PBEsol on HSE06 geometries run on HfO2 in Pca21, Y on Hf's site next to interstitial H, charge +1, spin 1/2, about C1 symmetry, nucleus: Hf with 7 O at 2.03 to 2.31 Å, 4.53 Å from the atom with the most spin (remark: the electron may be partly the host's own; the isotropic part lacks core polarization) finished: isotropic hyperfine coupling constant of ¹⁷⁷Hf = 0.53 MHz, ¹⁷⁷Hf anisotropic hyperfine parameter b (A∥ = a + 2b) = 2.29 MHz